DFT results

According to HSEsol, tetragonal MgHfN2 [I41/amd, no. 141] has a calculated Eg (direct) of 1.689 eV.
At the PBEsol+SOC level, orthorhombic MoCuO4 [Cmmm, no. 65] shows a magnetization M of 0.05 μ_B/atom.